Q: What does ωB97M-V//ωB97X-D3(BJ) give for gas-phase H⁻ elimination from CHFClI⁻ (a complex of weakly interacting fragments) to form CFClI (remark: not checked against measurements)?
A: The energy of dissociation at 0 K is 4.63 eV.

Task: estimate the optB88-vdW on rev-vdW-DF2 geometries result for an ordered monolayer of the thiol C8H18S (R-SH → RS* + ½ H2, R = octyl) on bare TiN(100) surface (4.48 molecules per nm², 2 per cell) (remark: not checked against measurements; noisy by about 0.05 eV).
Answer: work function of the unfunctionalized surface 3.18 eV

Q: What does r2SCAN on r2SCAN+rVV10 geometries give for a free-standing (201) film of 8 cation layers cut from antipolar orthorhombic (Pbca) ZrO2 (indexed on a 10.1 × 5.3 × 5.1 Å cell, with 3 H2O taken up on each face per 75 Å² cell) (remark: not checked against measurements; sensitive to the arrangement of H)?
A: The magnitude of the vacuum-level offset between the two faces is 0.00 eV.

Q: What does ωB97M-V//ωB97X-D3(BJ) give for HfCl4 + H2O2 → Hf(OOH)Cl3 + HCl (gas-phase protonolysis)?
A: The Eckart tunnelling correction κ for the highest-energy TS at 100 °C is 1, the Eckart tunnelling correction κ for the highest-energy TS at 200 °C is 1, the Eckart tunnelling correction κ for the highest-energy TS at 300 °C is 1 and the Eckart tunnelling correction κ for the highest-energy TS at 400 °C is 1.

Task: estimate the HSE06 ΔSCF on r2SCAN+rVV10 geometries result for a surface Zn atom (bonded to 4 O; 1.3 Å below the adsorbate-free surface's top heavy atom) beside the adsorbed product of the step OH* + CF3COOH → O2CCF3* + H2O on hydroxyl-covered wurtzite-type ZnO(0001) bearing 5.6 bridge-bonded OH groups per square nanometer (coverage 0.92 per nm²) (remark: its lab check passed, but had no case like this; the slab has an unscreened polarization field; the slab's own field lowers the top's lines by roughly 0.2 eV against the substrate's; its calibration, in a metal, may not carry over; the product may have lower forms).
Answer: EB(Zn 2p3/2) (adsorbate-free surface E_vac = 0, calibrated to one experimental line) 1024.80 eV

Task: estimate the scalar-relativistic CCSD(T) result for the Si–Y pair (neutral atoms, isolated) (lowest electronic state found, classical scattering by the repulsive part of the potential, by centre-of-mass energy) (remark: not checked against measurements; less sure, as one determinant describes the pair poorly).
Answer: MTCS at 100 eV 3.95 Å², MTCS at 300 eV 2.28 Å², MTCS at 1000 eV 1.08 Å² and MTCS at 3000 eV 0.506 Å²

Q: What does optB88-vdW//rev-vdW-DF2 give for the reaction Mo(CH2CHCH2)(Cp)* → Mo(Cp)* + CH2CHCH2* on Mo(111) (remark: this method puts whole depositions too far uphill)?
A: The ΔEr (each adsorbed species calculated separately) is -0.62 eV.

Task: estimate the r2SCAN+rVV10 on rescaled rev-vdW-DF2 geometries result for one Ag-for-Si substitution 0.4 Å deep in TaSi2(10-12) with Si termination (remark: the same calculation in rev-vdW-DF2 missed its lab check on pure metals).
Answer: E_f(Ag_Si) with respect to solid Ag and Si 1.30 eV and segregation energy ΔE_seg referenced to a like site 4.2 Å beneath the surface (negative values favour this site) -1.22 eV

Task: estimate the transition-state theory on r2SCAN+rVV10 result for the reaction Si(nBu)(OH)3 → Si(nBu)(OH)2* + OH* (Si(nBu)(OH)3 = butyltrihydroxysilane) on W(110) (clean surface) (1.13 nm² cell, gas at 10 Pa) (remark: this method missed its lab check on sticking probabilities; the adsorbed molecule has a nearly broken bond).
Answer: Arrhenius activation energy of the surface reaction starting from the adsorbed state at 250 °C 0.16 eV, log10 of the first-order pre-exponential factor for reaction of the adsorbed species in s⁻¹ at 250 °C 13.4, decadic logarithm of the rate coefficient in s⁻¹ for reaction out of the adsorbed state at 250 °C 11.9 and log10(forward TOF / s⁻¹) at 250 °C, without the back reaction 4.3

Task: estimate the RPBE//rev-vdW-DF2 result for Ir* on Ir(111) in the presence of 5.8 preadsorbed O* per nm² (1.03 nm² cell) (remark: the same calculation in rev-vdW-DF2 missed its lab check on clean surfaces).
Answer: ΔEf (reference: Ir(s)) 1.28 eV and coverage-induced change in adsorption energy from the clean surface (positive if weaker) -0.44 eV

Task: estimate the r2SCAN on r2SCAN+rVV10 geometries result for a surface Ru atom (bonded to 9 Ru, and to 2 C and Pt of the adsorbate; 0.2 Å above the adsorbate-free surface's top heavy atom) beside intact adsorbed Pt(MeCp)Me3 on bare Ru(0001) slab (coverage 0.99 per nm²) (remark: partly dissociated, with a bond stretched by over 18%; at best metastable, as a reacted form is lower).
Answer: net Bader charge of the ruthenium atom in the ground state 0.12 e and Bader charge on core-ionised Ru, counting the hole's positive charge -0.17 e

Q: What does RPBE//rev-vdW-DF2 give for the reaction Hacac* → acac* + H* on Si-terminated IrSi(011) (axes b < a < c) (Hacac: acetylacetone (enol), acac: acetylacetonate)?
A: The activation barrier relative to the adsorbed reactant is 0.34 eV and the Ea,app (from the gas-phase reactant) is 0.04 eV.